CF₂ adsorption on GaN(0001) covered by NH₂ on 0.75 and NH₃ on 0.25 of the top Ga atoms, undissociated, 0.95 molecules/nm²; r²SCAN+rVV10 (remark: the slab has an unscreened polarization field; at best metastable, as a reacted form is lower in r2SCAN+rVV10); surface distortion energy 0.86 eV; adsorbate strain energy (distortion/interaction analysis) 0.49 eV; interaction energy between the distorted adsorbate and distorted surface -2.10 eV; E_ads,nl (nonlocal dispersion part of the adsorption energy) -0.19 eV; adsorption-induced change in zero-point energy 0.07 eV; maximum adsorbate vibrational wavenumber (harmonic approximation) 1090 cm-1
a free-standing (111) film of 5 cation layers cut from monoclinic (P21/c) Hf0.5Zr0.5O2, Hf and Zr in alternate planes, with 1 NH3 taken up on each face per 49 Å² cell; LDA on r²SCAN+rVV10 geometries (remark: not checked against measurements; sensitive to the arrangement of H); magnitude of the vacuum potential step across the slab 0.01 eV
amorphous oxide with a metal composition of In:Ga:Zn = 4:2:3, O atom (bonded to 1 In and 2 Ga; 3.23 Å from the defect) at an O vacancy holding two H (charge 0; as two H on metals; the missing O was bonded to 4 In; nearest metals In at 2.1 Å, In at 2.2 Å, In at 2.6 Å, In at 2.6 Å and In at 3.3 Å); LAK on r²SCAN geometries (remark: such values missed their lab check; a learned potential made the glass); ¹⁷O C_Q 4.37 MHz
the L12 Al3Sc(111) / 4 atomic planes of hcp Ru(0001) / L12 Al3Sc(111) junction, listed from the bottom up, matched at 3:13:3 surface cells, strained by up to 1.8%, each crystal's close-packed rows turned from the last one's by 16° then 16°, the two leads aligned; DFT-PBEsol (remark: the same calculation in r2SCAN missed its lab check; an idealized interface); work of adhesion of the interface between Ru and the upper Al₃Sc 4.09 J/m²
IGZO in P2/m, No. 10, Pt incorporated on the Ga sublattice (PtGa), Ga and Zn ordered in rows, charge 0, spin 1/2, about Cs symmetry, nucleus: Ga with 5 O at 1.91 to 2.02 Å, 3.14 Å from the atom with the most spin; DFT-HSE06; ⁶⁹Ga quadrupole coupling constant 15.4 MHz; quadrupolar asymmetry parameter η_Q 0.58; Voronoi spin population of the atom -0.002 electrons; net s-electron spin within the atom's projector augmented-wave sphere -0.001 electrons; integrated p spin density inside the atomic PAW sphere -0.001 electrons
EtOH adsorbed on amorphous SiO2 with 4.1 F per nm², undissociated, 0.69 molecules/nm²; HSE06-D3//r²SCAN+rVV10 (remark: not checked against measurements; one small patch, and a learned potential made the glass; the surface is metastable, as it has a lower form); adsorbate binding energy E_b (more negative = stronger binding) -0.51 eV
F-transfer step from adsorbed CHC(O)CF₂O to the Cu(111) surface, CHC(O)CF₂O* → CHC(O)CFO* + F*; harmonic transition-state theory on r²SCAN+rVV10//rev-vdW-DF2 (remark: the same calculation in rev-vdW-DF2 missed its lab check on barriers); log10 k_f(200 °C) in s⁻¹ 11.0; log10 k_f(300 °C) in s⁻¹ 11.3; log10 k_f(400 °C) in s⁻¹ 11.5; base-10 logarithm of the per-site reverse rate constant in s⁻¹ at 300 °C and unit coverages 6.2
Ir(acac)(CO)2 adsorbed on Al/Ir-terminated IrAl(110), acac: acetylacetonate; rev-vdW-DF2; shortest adsorbate-to-substrate Ir–Al bond distance 2.45 Å; shortest bond from adsorbate Ir to surface Ir 2.77 Å; shortest adsorbate-to-substrate C–Ir bond distance 1.98 Å; r_max(C–C), adsorbate-internal bonds 1.50 Å; d(Ir–O) in the adsorbate 2.04 Å; largest C-O bond length inside the adsorbate 1.29 Å